Simulation summary

r²SCAN predicts that Pu5Os3 (I4/mcm) has a unscreened plasma energy of free electrons of 2.14 eV, a least unscreened plasma energy over polarisations of 1.98 eV, a lowest plasmon of 14.21 eV, a sunlight absorbed by an opaque piece of 38 %, a daylight through a 10 nm film of 16 % and a width of hyperbolic range of 0.00 eV.

r²SCAN gives Sr2Pt4GaSn3 (P-4m2) a unscreened plasma energy of free electrons of 4.59 eV, a least unscreened plasma energy over polarisations of 3.14 eV, a lowest plasmon of 12.44 eV, a plasmonic quality −ε1/ε2 at 633 nm of 0.59, a sunlight absorbed by an opaque piece of 34 % and a daylight through a 10 nm film of 36 %.

r²SCAN predicts that La2NiRh3 (R-3m) has a unscreened plasma energy of free electrons of 3.35 eV, a least unscreened plasma energy over polarisations of 3.20 eV, a lowest plasmon of 10.65 eV, a plasmonic quality −ε1/ε2 at 633 nm of 0.23, a sunlight absorbed by an opaque piece of 40 % and a daylight through a 10 nm film of 22 %.

r²SCAN gives Hf2Zr2C3 (C2/m) a unscreened plasma energy of free electrons of 3.83 eV, a least unscreened plasma energy over polarisations of 2.57 eV, a lowest plasmon of 16.59 eV, a sunlight absorbed by an opaque piece of 53 %, a daylight through a 10 nm film of 33 % and a width of hyperbolic range of 0.00 eV.

r2SCAN+rVV10 predicts that Pr3AlN (Pm-3m) has a unscreened plasma energy of free electrons of 3.28 eV, a lowest plasmon of 11.72 eV, an interband onset of 0.60 eV, a sunlight absorbed by an opaque piece of 49 %, a daylight through a 10 nm film of 19 % and a mean interband ε2 from 800 to 2500 nm of 13.

r2SCAN+rVV10 predicts that Sr4BiAs2 (I-42d) has a unscreened plasma energy of free electrons of 1.66 eV, a lowest plasmon of 12.51 eV, a sunlight absorbed by an opaque piece of 71 %, a daylight through a 10 nm film of 75 %, a width of hyperbolic range of 0.00 eV and a mean interband ε2 from 800 to 2500 nm of 7.4.

r²SCAN gives TiRh5Ga4 (P4/mmm) a unscreened plasma energy of free electrons of 4.02 eV, a least unscreened plasma energy over polarisations of 3.94 eV, a lowest plasmon of 19.03 eV, a sunlight absorbed by an opaque piece of 45 %, a daylight through a 10 nm film of 24 % and a width of hyperbolic range of 0.00 eV.

r²SCAN gives Zr6NbZn5 (Immm) a unscreened plasma energy of free electrons of 2.60 eV, a least unscreened plasma energy over polarisations of 2.49 eV, a lowest plasmon of 15.55 eV, a sunlight absorbed by an opaque piece of 44 %, a daylight through a 10 nm film of 18 % and a width of hyperbolic range of 0.00 eV.

r²SCAN gives TiIrGe (P-62c) a unscreened plasma energy of free electrons of 1.57 eV, a least unscreened plasma energy over polarisations of 1.26 eV, a lowest plasmon of 19.57 eV, a sunlight absorbed by an opaque piece of 46 %, a daylight through a 10 nm film of 17 % and a width of hyperbolic range of 0.00 eV.

r²SCAN gives LaIrP (I41md) a unscreened plasma energy of free electrons of 3.17 eV, a least unscreened plasma energy over polarisations of 2.88 eV, a lowest plasmon of 14.73 eV, a sunlight absorbed by an opaque piece of 51 %, a daylight through a 10 nm film of 27 % and a width of hyperbolic range of 0.00 eV.

r²SCAN predicts that TaNbMo6 (P4/mmm) has a unscreened plasma energy of free electrons of 7.18 eV, a lowest plasmon of 11.09 eV, a plasmonic quality −ε1/ε2 at 633 nm of 0.08, a sunlight absorbed by an opaque piece of 33 %, a daylight through a 10 nm film of 16 % and a width of hyperbolic range of 0.00 eV.

r²SCAN predicts that MnZn2 (I4/mmm) has a unscreened plasma energy of free electrons of 7.52 eV, a lowest plasmon of 13.59 eV, a plasmonic quality −ε1/ε2 at 633 nm of 0.44, a sunlight absorbed by an opaque piece of 32 %, a daylight through a 10 nm film of 27 % and a width of hyperbolic range of 0.00 eV.

r²SCAN gives LaNi2Sn2 (P2_1/m) a unscreened plasma energy of free electrons of 4.14 eV, a least unscreened plasma energy over polarisations of 3.48 eV, a lowest plasmon of 13.63 eV, a plasmonic quality −ε1/ε2 at 633 nm of 0.02, a sunlight absorbed by an opaque piece of 45 % and a daylight through a 10 nm film of 37 %.

r²SCAN gives Ni12GaB5 (Immm) a unscreened plasma energy of free electrons of 2.56 eV, a least unscreened plasma energy over polarisations of 2.32 eV, a lowest plasmon of 18.99 eV, a plasmonic quality −ε1/ε2 at 633 nm of 0.29, a sunlight absorbed by an opaque piece of 36 % and a daylight through a 10 nm film of 22 %.

r²SCAN gives Y2Ru2Si2C (C2/m) a unscreened plasma energy of free electrons of 2.83 eV, a least unscreened plasma energy over polarisations of 2.51 eV, a lowest plasmon of 17.39 eV, a sunlight absorbed by an opaque piece of 51 %, a daylight through a 10 nm film of 28 % and a width of hyperbolic range of 0.00 eV.

r²SCAN gives NbFe2Pt3 (P4/mmm) a unscreened plasma energy of free electrons of 4.93 eV, a least unscreened plasma energy over polarisations of 2.35 eV, a plasmonic quality −ε1/ε2 at 633 nm of 0.20, a sunlight absorbed by an opaque piece of 35 %, a daylight through a 10 nm film of 16 % and a width of hyperbolic range of 0.00 eV.

r²SCAN predicts that Mg6PtZn (I4/mmm) has a unscreened plasma energy of free electrons of 6.61 eV, a least unscreened plasma energy over polarisations of 5.64 eV, a lowest plasmon of 11.84 eV, a plasmonic quality −ε1/ε2 at 633 nm of 1.5, a sunlight absorbed by an opaque piece of 19 % and a daylight through a 10 nm film of 22 %.

r²SCAN predicts that Sr2AgIn2 (Amm2) has a unscreened plasma energy of free electrons of 4.39 eV, a least unscreened plasma energy over polarisations of 2.75 eV, a lowest plasmon of 10.07 eV, a plasmonic quality −ε1/ε2 at 633 nm of 0.53, a sunlight absorbed by an opaque piece of 37 % and a daylight through a 10 nm film of 44 %.

r²SCAN gives Y2MgPd3Ge4 (P-4m2) a unscreened plasma energy of free electrons of 4.27 eV, a least unscreened plasma energy over polarisations of 3.37 eV, a lowest plasmon of 15.05 eV, a plasmonic quality −ε1/ε2 at 633 nm of 0.10, a sunlight absorbed by an opaque piece of 43 % and a daylight through a 10 nm film of 31 %.

r²SCAN gives Mg2Ti5C3 (R-3m) a unscreened plasma energy of free electrons of 3.32 eV, a least unscreened plasma energy over polarisations of 1.50 eV, a lowest plasmon of 11.94 eV, a sunlight absorbed by an opaque piece of 49 %, a daylight through a 10 nm film of 35 % and a width of hyperbolic range of 0.00 eV.

r²SCAN gives Th2NiB10 (Pbam) a unscreened plasma energy of free electrons of 4.10 eV, a least unscreened plasma energy over polarisations of 3.56 eV, a lowest plasmon of 18.08 eV, a plasmonic quality −ε1/ε2 at 633 nm of 0.16, a sunlight absorbed by an opaque piece of 50 % and a daylight through a 10 nm film of 47 %.

r²SCAN predicts that SrRuIrAs2 (I-4m2) has a unscreened plasma energy of free electrons of 3.45 eV, a least unscreened plasma energy over polarisations of 2.62 eV, a lowest plasmon of 17.31 eV, a sunlight absorbed by an opaque piece of 54 %, a daylight through a 10 nm film of 32 % and a width of hyperbolic range of 0.00 eV.

r²SCAN predicts that Pd8Al2Se (P4/mmm) has a unscreened plasma energy of free electrons of 2.94 eV, a least unscreened plasma energy over polarisations of 2.83 eV, a plasmonic quality −ε1/ε2 at 633 nm of 0.45, a sunlight absorbed by an opaque piece of 35 %, a daylight through a 10 nm film of 21 % and a width of hyperbolic range of 0.00 eV.

r²SCAN predicts that TiPd12Sn3 (P4/mmm) has a unscreened plasma energy of free electrons of 2.35 eV, a least unscreened plasma energy over polarisations of 2.03 eV, a plasmonic quality −ε1/ε2 at 633 nm of 0.14, a sunlight absorbed by an opaque piece of 36 %, a daylight through a 10 nm film of 14 % and a width of hyperbolic range of 0.00 eV.